Relaxed structures from a DFT study of interstitial H at the Ga core of the Frank partial of vacancy type in GaAs (F-43m)

They can include metastable forms and reference structures, such as a clean host or a free molecule. Learned potentials proposed many of the starting structures, and made any amorphous part.

The defect in the dipole's cell (As308Ga308H, charge -1), relaxed in r2SCAN:
617
Lattice="21.3215 -21.2769 -1.8854 20.0624 21.2769 1.9412 0 0 16.0337" pbc="T T T"
As 23.976 -11.875 0.049
Ga 26.297 -11.038 0.029
As 26.298 -8.578 0.032
Ga 28.547 -7.608 0.008
As 33.076 -7.452 0.033
Ga 7.864 -6.638 0.044
As 28.532 -5.199 0.021
Ga 24.009 -4.54 0.04
As 7.911 -4.171 0.034
Ga 30.582 -3.867 0.032
As 35.293 -3.73 0.048
Ga 10.274 -3.615 -0.035
Ga 3.355 -2.959 0.031
As 24.066 -2.106 0.037
Ga 29.539 -1.7 0.039
Ga 26.343 -1.252 0.021
As 3.496 -0.475 0.043
As 37.721 -0.35 0.048
As 19.11 -18.339 0.09
Ga 21.498 -17.578 0.092
As 21.588 -15.116 0.071
Ga 23.948 -14.339 0.06
Ga 16.954 -14.096 0.075
As 17.006 -11.633 0.069
Ga 19.353 -10.947 0.064
Ga 12.432 -10.401 0.075
As 19.381 -8.498 0.061
As 12.446 -7.95 0.087
Ga 21.705 -7.755 0.052
Ga 14.814 -7.39 0.057
Ga 35.275 -6.257 0.053
As 21.709 -5.311 0.052
As 14.843 -4.96 0.059
Ga 17.187 -4.327 0.065
Ga 37.646 -2.847 0.056
As 17.226 -1.909 0.087
Ga 19.537 -1.174 0.065
Ga 12.686 -0.595 0.089
Ga 14.947 2.119 0.214
As 12.592 1.738 0.86
Ga 9.478 7.567 1.797
As 7.367 6.178 1.937
As 14.088 7.655 1.925
As 9.539 10.026 1.877
Ga 11.686 11.336 1.915
Ga 27.468 -14.294 2.034
As 27.482 -11.79 2.039
Ga 29.693 -10.623 2.016
As 29.767 -8.162 2.03
Ga 25.158 -7.76 2.039
Ga 31.896 -6.788 2.042
As 25.157 -5.307 2.042
Ga 27.425 -4.387 2.025
As 31.912 -4.28 2.033
As 4.502 -3.843 2.033
Ga 6.888 -3.173 2.044
Ga 34.063 -2.939 2.045
As 27.722 -1.953 2.03
Ga 22.958 -1.252 2.04
As 7.16 -0.669 2.033
As 34.087 -0.3 2.037
Ga 4.811 0.311 2.025
Ga 31.916 1.003 2.004
As 22.969 1.177 2.039
Ga 25.273 1.946 2.005
As 4.972 2.812 2.007
As 32.171 3.484 2.011
Ga 7.383 3.603 2.012
Ga 34.556 4.042 2.02
As 25.299 4.353 2.021
As 18.532 4.524 2.046
Ga 27.635 4.946 1.989
Ga 20.817 5.304 2.026
As 34.657 6.526 2.01
As 27.724 7.371 2
As 20.842 7.743 1.996
Ga 30.105 7.87 2.002
Ga 23.155 8.479 1.997
Ga 16.329 8.585 1.967
As 30.126 10.321 1.998
As 23.186 10.921 1.984
As 16.306 11.028 1.951
Ga 25.526 11.599 1.991
Ga 18.609 11.867 1.966
As 25.563 14.046 1.98
As 18.638 14.323 1.956
Ga 20.977 15.103 1.968
As 21.047 17.562 1.959
As 22.683 -18.408 2.1
Ga 17.946 -17.485 2.093
As 25.124 -15.152 2.066
As 18.068 -15.007 2.08
Ga 20.431 -14.275 2.077
As 20.485 -11.811 2.067
As 13.55 -11.331 2.07
Ga 22.824 -11.044 2.056
Ga 15.904 -10.713 2.073
As 22.847 -8.585 2.053
As 15.923 -8.265 2.073
As 8.957 -7.572 2.053
Ga 18.27 -7.622 2.066
Ga 11.306 -6.966 2.061
As 18.29 -5.186 2.069
As 11.321 -4.487 2.065
Ga 20.605 -4.458 2.058
Ga 13.729 -4.114 2.064
As 20.66 -2.02 2.059
As 13.692 -1.721 2.07
Ga 16.066 -1.073 2.079
Ga 38.955 0.457 2.052
As 16.25 1.318 2.092
Ga 18.517 2.094 2.063
Ga 13.983 5.259 2.131
As 11.563 4.75 2.524
As 12.739 1.495 3.38
As 10.851 6.883 3.675
Ga 12.895 8.28 3.91
As 12.894 10.714 3.925
As 15.15 14.254 3.945
As 17.507 17.602 3.95
As 19.969 20.876 3.948
Ga 26.285 -11.039 4.044
As 26.289 -8.577 4.046
As 12.446 -7.94 4.043
Ga 28.523 -7.579 4.027
As 33.081 -7.467 4.044
As 28.52 -5.181 4.036
Ga 24.006 -4.546 4.048
Ga 30.586 -3.872 4.037
Ga 3.353 -2.963 4.029
Ga 29.504 -1.725 4.022
Ga 26.333 -1.308 4.041
As 3.497 -0.48 4.001
Ga 1.162 0.395 3.995
As 30.589 0.454 4.016
Ga 35.362 0.526 4.04
As 26.345 1.096 4.023
Ga 15.03 2.115 4.026
As 8.556 2.609 4.043
As 35.624 3.056 4.03
Ga 3.754 3.647 3.993
As 28.756 4.16 4.02
As 21.908 4.452 4.038
Ga 31.158 4.496 4.025
Ga 24.211 5.193 4.033
Ga 17.423 5.347 4.049
As 31.217 6.949 4.014
Ga 33.584 7.489 4.017
As 24.27 7.62 4.003
As 17.433 7.781 3.991
Ga 26.611 8.267 3.993
Ga 19.727 8.587 4
As 26.643 10.7 3.991
As 19.745 11.035 3.978
Ga 29.015 11.249 3.999
Ga 15.129 11.774 3.954
Ga 22.071 11.794 3.986
As 22.119 14.25 3.975
Ga 24.471 14.964 3.984
Ga 17.466 15.132 3.958
Ga 19.873 18.399 3.958
As 19.112 -18.34 4.101
Ga 21.501 -17.582 4.104
As 21.587 -15.119 4.084
Ga 23.946 -14.344 4.074
Ga 16.953 -14.101 4.082
As 23.969 -11.878 4.062
As 17.005 -11.638 4.074
Ga 19.353 -10.949 4.072
Ga 12.436 -10.392 4.059
As 19.381 -8.5 4.068
Ga 21.705 -7.759 4.059
Ga 14.811 -7.371 4.083
Ga 7.861 -6.643 4.06
Ga 35.276 -6.258 4.059
As 21.707 -5.316 4.06
As 14.833 -4.935 4.092
Ga 17.183 -4.325 4.075
As 7.901 -4.177 4.064
As 35.289 -3.728 4.05
Ga 37.643 -2.846 4.064
As 24.043 -2.112 4.051
As 17.227 -1.906 4.064
Ga 19.537 -1.168 4.053
Ga 12.693 -0.789 4.13
As 37.711 -0.348 4.056
Ga 8.239 0.107 4.148
As 19.559 1.263 4.094
Ga 21.859 2.018 4.053
As 15.163 4.508 4.093
Ga 10.267 -3.649 4.171
Ga 11.034 3.099 4.245
Ga 28.613 1.809 4.35
As 10.342 -1.234 4.811
Ga 9.562 7.333 5.794
As 9.604 9.881 5.837
As 7.352 6.143 5.903
As 13.992 7.53 5.945
Ga 11.688 11.314 5.926
Ga 27.501 -14.314 6.049
As 27.494 -11.805 6.037
Ga 29.722 -10.667 5.961
As 29.778 -8.189 6.006
Ga 31.897 -6.79 6.04
Ga 27.425 -4.38 6.045
As 31.911 -4.279 6.043
As 4.469 -3.856 6.041
As 27.733 -1.945 6.047
As 34.112 -0.317 6.049
Ga 4.666 0.333 6.028
Ga 31.937 0.934 6.043
H 28.654 1.709 6.038
Ga 25.244 1.923 6.039
As 4.953 2.816 5.996
As 32.167 3.443 6.03
Ga 7.378 3.597 6.017
Ga 34.549 4.035 6.035
As 25.327 4.341 6.029
Ga 27.65 5.024 6.027
Ga 20.801 5.294 6.044
As 34.655 6.52 6.025
As 27.718 7.427 6.013
As 20.853 7.735 6
Ga 30.11 7.884 6.015
Ga 16.244 8.52 5.986
Ga 23.163 8.479 6.005
As 30.13 10.334 6.007
As 23.188 10.919 5.991
As 16.282 10.984 5.966
Ga 25.531 11.582 5.997
Ga 18.587 11.846 5.978
As 25.563 14.033 5.991
As 18.627 14.308 5.966
Ga 20.968 15.096 5.974
As 21.043 17.558 5.964
As 22.694 -18.407 6.113
Ga 17.944 -17.484 6.101
As 25.141 -15.152 6.076
As 18.065 -15.005 6.089
Ga 20.428 -14.274 6.085
As 20.483 -11.81 6.077
As 13.54 -11.311 6.077
Ga 22.821 -11.042 6.067
Ga 15.902 -10.726 6.078
As 22.846 -8.583 6.064
As 15.924 -8.284 6.075
Ga 25.156 -7.754 6.051
As 8.972 -7.579 6.064
Ga 18.269 -7.627 6.074
Ga 11.356 -7.093 6.076
As 25.157 -5.301 6.052
As 18.286 -5.193 6.076
As 11.406 -4.668 6.082
Ga 20.601 -4.464 6.065
Ga 13.74 -4.011 6.098
Ga 6.835 -3.171 6.059
Ga 34.071 -2.952 6.054
As 20.63 -2.027 6.066
As 13.842 -1.568 6.138
Ga 22.932 -1.262 6.054
Ga 16.189 -1.032 6.086
As 6.917 -0.649 6.08
Ga 38.964 0.455 6.059
As 22.959 1.167 6.051
As 16.049 1.369 6.131
Ga 18.38 2.109 6.08
As 18.504 4.535 6.073
Ga 13.887 5.081 6.079
As 12.107 3.433 6.383
As 10.368 -1.189 7.34
Ga 28.615 1.813 7.728
As 10.708 6.873 7.851
Ga 12.823 8.214 7.94
As 12.877 10.673 7.937
Ga 26.297 -11.038 8.046
As 26.297 -8.578 8.049
Ga 28.546 -7.61 8.025
As 28.536 -5.202 8.038
Ga 30.591 -3.873 8.049
Ga 10.275 -3.615 7.982
Ga 3.355 -2.959 8.046
Ga 26.329 -1.296 8.046
Ga 8.309 0.211 7.969
Ga 1.163 0.397 8.034
As 8.59 2.818 8.037
As 35.624 3.054 8.04
Ga 3.774 3.647 8.004
As 28.755 4.166 8.038
As 21.916 4.449 8.042
Ga 31.159 4.498 8.031
Ga 24.217 5.191 8.028
As 31.217 6.952 8.022
Ga 33.581 7.504 8.026
As 24.268 7.619 8.015
As 17.443 7.78 7.986
Ga 26.609 8.264 8.03
Ga 19.735 8.584 7.995
As 26.64 10.697 8.01
As 19.747 11.031 7.983
Ga 29.01 11.246 8.012
Ga 15.107 11.766 7.96
Ga 22.07 11.79 7.991
As 22.11 14.244 7.981
As 15.145 14.253 7.954
Ga 24.459 14.954 7.988
Ga 17.463 15.133 7.965
As 17.51 17.605 7.956
Ga 19.88 18.403 7.967
As 19.995 20.88 7.957
As 19.11 -18.339 8.107
Ga 21.498 -17.579 8.109
As 21.588 -15.116 8.088
Ga 23.948 -14.339 8.077
Ga 16.953 -14.096 8.094
As 23.976 -11.875 8.066
As 17.005 -11.633 8.087
Ga 19.352 -10.948 8.081
Ga 12.432 -10.401 8.094
As 19.38 -8.499 8.078
As 12.446 -7.949 8.104
Ga 21.703 -7.758 8.069
As 33.074 -7.452 8.053
Ga 14.814 -7.389 8.075
Ga 7.864 -6.638 8.06
Ga 35.273 -6.255 8.07
As 21.705 -5.314 8.069
As 14.843 -4.96 8.076
Ga 24.004 -4.544 8.057
Ga 17.187 -4.327 8.083
As 7.911 -4.171 8.051
As 35.289 -3.726 8.065
Ga 37.644 -2.846 8.072
As 24.043 -2.11 8.057
As 17.227 -1.909 8.105
Ga 29.508 -1.728 8.064
Ga 19.538 -1.174 8.086
Ga 12.687 -0.596 8.105
As 3.497 -0.475 8.059
As 37.712 -0.348 8.062
As 30.588 0.454 8.066
Ga 35.363 0.524 8.059
As 26.345 1.105 8.057
As 19.565 1.257 8.05
Ga 21.863 2.015 8.053
Ga 10.702 4.372 8.141
As 15.105 4.522 8.119
Ga 17.379 5.35 8.081
Ga 14.946 2.119 8.229
As 12.592 1.738 8.875
Ga 9.479 7.567 9.814
As 14.088 7.655 9.942
As 9.539 10.025 9.894
Ga 11.686 11.336 9.933
Ga 29.693 -10.623 10.033
As 29.767 -8.163 10.048
Ga 27.425 -4.387 10.041
As 4.502 -3.843 10.049
As 27.721 -1.953 10.043
As 7.16 -0.669 10.05
Ga 4.811 0.311 10.041
As 4.972 2.812 10.024
As 32.172 3.483 10.047
Ga 7.383 3.603 10.028
Ga 34.557 4.041 10.044
As 25.299 4.353 10.045
Ga 20.817 5.304 10.046
As 7.367 6.178 9.954
As 34.657 6.526 10.031
As 27.724 7.371 10.028
As 20.842 7.742 10.012
Ga 30.105 7.87 10.031
Ga 23.155 8.479 10.016
Ga 16.329 8.585 9.983
As 30.126 10.321 10.017
As 23.186 10.921 10
As 16.306 11.028 9.967
Ga 25.526 11.599 10.004
Ga 18.609 11.867 9.983
As 25.563 14.046 9.994
As 18.638 14.323 9.972
Ga 20.977 15.103 9.984
As 21.047 17.562 9.975
As 22.683 -18.408 10.116
Ga 17.946 -17.486 10.111
As 25.124 -15.152 10.083
As 18.069 -15.007 10.098
Ga 20.431 -14.275 10.094
Ga 27.468 -14.294 10.051
As 20.485 -11.812 10.084
As 27.482 -11.79 10.056
As 13.549 -11.333 10.088
Ga 22.824 -11.044 10.073
Ga 15.902 -10.714 10.09
As 22.847 -8.585 10.07
As 15.922 -8.265 10.09
Ga 25.158 -7.76 10.056
As 8.958 -7.57 10.07
Ga 18.27 -7.622 10.083
Ga 11.307 -6.964 10.079
Ga 31.896 -6.788 10.063
As 25.157 -5.307 10.057
As 18.29 -5.186 10.087
As 11.322 -4.485 10.082
Ga 20.605 -4.458 10.077
As 31.912 -4.28 10.054
Ga 13.729 -4.114 10.081
Ga 6.888 -3.172 10.06
Ga 34.063 -2.939 10.067
As 20.66 -2.02 10.081
As 13.693 -1.72 10.087
Ga 22.958 -1.252 10.071
Ga 16.066 -1.073 10.097
As 34.088 -0.299 10.062
Ga 38.955 0.457 10.065
Ga 31.916 1.003 10.078
As 22.969 1.177 10.068
As 16.25 1.318 10.106
Ga 25.273 1.946 10.08
Ga 18.517 2.094 10.076
As 18.532 4.524 10.062
Ga 27.635 4.946 10.069
Ga 13.983 5.259 10.147
As 11.563 4.75 10.541
As 12.739 1.495 11.395
As 10.851 6.882 11.693
Ga 12.895 8.279 11.927
As 12.894 10.713 11.943
Ga 28.523 -7.577 12.045
Ga 3.353 -2.963 12.046
Ga 29.536 -1.698 12.046
As 3.497 -0.48 12.017
Ga 1.162 0.395 12.011
Ga 15.03 2.116 12.041
Ga 3.754 3.647 12.009
As 31.212 6.942 12.037
Ga 33.578 7.487 12.038
As 24.269 7.62 12.02
As 17.433 7.781 12.007
Ga 26.605 8.28 12.012
Ga 19.727 8.587 12.017
As 26.641 10.71 12.006
As 19.746 11.035 11.994
Ga 29.015 11.251 12.017
Ga 15.13 11.774 11.97
Ga 22.071 11.795 12.002
As 22.119 14.25 11.991
As 15.15 14.254 11.961
Ga 24.471 14.964 11.999
Ga 17.466 15.131 11.974
As 17.507 17.602 11.965
Ga 19.874 18.399 11.973
As 19.969 20.876 11.963
As 19.114 -18.341 12.118
Ga 21.501 -17.583 12.121
As 21.587 -15.119 12.101
Ga 23.946 -14.344 12.091
Ga 16.951 -14.102 12.099
As 23.969 -11.877 12.079
As 17.005 -11.638 12.091
Ga 26.285 -11.038 12.061
Ga 19.353 -10.948 12.088
Ga 12.437 -10.389 12.076
As 26.289 -8.576 12.063
As 19.382 -8.499 12.085
As 12.447 -7.937 12.06
Ga 21.707 -7.757 12.076
As 33.083 -7.467 12.064
Ga 14.812 -7.369 12.1
Ga 7.861 -6.642 12.077
Ga 35.278 -6.26 12.076
As 21.711 -5.313 12.077
As 28.518 -5.178 12.054
As 14.834 -4.934 12.109
Ga 24.012 -4.542 12.065
Ga 17.183 -4.325 12.092
As 7.901 -4.176 12.081
Ga 30.578 -3.866 12.054
As 35.293 -3.732 12.068
Ga 37.646 -2.848 12.08
As 24.067 -2.108 12.071
As 17.227 -1.906 12.082
Ga 26.347 -1.262 12.065
Ga 19.536 -1.167 12.074
Ga 12.693 -0.788 12.147
As 37.72 -0.35 12.07
As 30.56 0.496 12.065
Ga 35.374 0.523 12.058
As 26.401 1.129 12.067
As 19.55 1.264 12.11
Ga 21.847 2.02 12.074
As 8.556 2.609 12.06
As 35.626 3.055 12.051
As 28.741 4.107 12.066
As 15.163 4.508 12.108
As 21.909 4.453 12.056
Ga 31.129 4.486 12.061
Ga 24.215 5.191 12.066
Ga 17.423 5.347 12.065
Ga 10.267 -3.648 12.188
Ga 8.238 0.107 12.165
Ga 11.034 3.099 12.262
As 10.341 -1.233 12.829
Ga 28.622 1.809 12.814
Ga 9.562 7.333 13.811
As 7.352 6.143 13.92
As 9.604 9.882 13.855
Ga 11.688 11.314 13.945
Ga 29.722 -10.665 13.977
As 29.78 -8.187 14.023
Ga 4.664 0.332 14.044
As 4.953 2.815 14.013
As 32.164 3.419 14.047
Ga 7.378 3.597 14.034
As 25.341 4.334 14.046
Ga 27.669 5.055 14.043
As 34.654 6.517 14.042
As 13.993 7.529 13.962
As 27.71 7.453 14.03
As 20.852 7.736 14.017
Ga 30.105 7.89 14.032
Ga 16.244 8.519 14.003
Ga 23.162 8.481 14.022
As 30.132 10.339 14.024
As 23.187 10.92 14.008
As 16.282 10.983 13.982
Ga 25.529 11.587 14.014
Ga 18.588 11.845 13.995
As 25.562 14.037 14.008
As 18.628 14.308 13.982
Ga 20.968 15.095 13.991
As 21.043 17.557 13.98
As 22.694 -18.407 14.13
Ga 17.944 -17.485 14.117
As 25.141 -15.152 14.093
As 18.066 -15.006 14.106
Ga 20.428 -14.274 14.102
Ga 27.501 -14.314 14.066
As 20.484 -11.81 14.093
As 27.494 -11.805 14.054
As 13.539 -11.312 14.093
Ga 22.821 -11.041 14.083
Ga 15.901 -10.727 14.095
As 22.846 -8.582 14.081
As 15.924 -8.284 14.092
Ga 25.156 -7.755 14.068
As 8.972 -7.577 14.081
Ga 18.269 -7.627 14.091
Ga 11.356 -7.092 14.092
Ga 31.897 -6.783 14.057
As 25.159 -5.302 14.069
As 18.288 -5.193 14.093
As 11.406 -4.667 14.099
Ga 20.602 -4.462 14.081
Ga 27.424 -4.374 14.062
As 31.908 -4.27 14.06
Ga 13.74 -4.01 14.115
As 4.468 -3.856 14.059
Ga 6.834 -3.171 14.077
Ga 34.079 -2.951 14.071
As 20.637 -2.027 14.083
As 27.744 -1.944 14.063
Ga 22.941 -1.26 14.071
Ga 16.187 -1.032 14.103
As 6.916 -0.649 14.097
As 34.143 -0.329 14.066
Ga 38.968 0.455 14.076
Ga 31.958 0.883 14.059
As 22.94 1.168 14.068
As 16.046 1.37 14.147
Ga 25.225 1.903 14.056
Ga 18.375 2.111 14.096
Ga 34.535 4.032 14.051
As 18.502 4.537 14.089
Ga 13.886 5.08 14.095
Ga 20.801 5.295 14.061
As 13.841 -1.568 14.155
As 12.107 3.431 14.401
Ga 28.623 1.811 15.293
As 10.367 -1.189 15.358
As 10.707 6.872 15.867
Ga 8.308 0.211 15.986
As 26.4 1.137 16.047
Ga 3.774 3.647 16.021
As 28.74 4.114 16.024
Ga 31.129 4.489 16.029
Ga 24.221 5.189 16.029
As 31.212 6.945 16.032
Ga 33.574 7.501 16.039
As 24.267 7.619 16.031
As 17.443 7.781 16.003
Ga 12.822 8.213 15.956
Ga 26.604 8.277 16.044
Ga 19.735 8.584 16.012
As 12.878 10.672 15.954
As 26.638 10.706 16.028
As 19.747 11.031 16
Ga 29.01 11.249 16.028
Ga 15.108 11.766 15.976
Ga 22.07 11.791 16.009
As 22.11 14.244 15.999
As 15.146 14.251 15.971
Ga 24.459 14.954 16.006
Ga 17.464 15.133 15.982
As 17.511 17.604 15.973
Ga 19.881 18.403 15.984
As 19.997 20.879 15.974
Ga 1.163 0.397 16.053
As 30.558 0.497 16.05
Ga 35.375 0.521 16.075
As 19.556 1.258 16.068
Ga 21.851 2.017 16.066
As 8.59 2.818 16.054
As 35.626 3.052 16.053
As 15.105 4.522 16.137
As 21.917 4.451 16.058
Ga 17.378 5.35 16.099
Ga 10.702 4.372 16.157
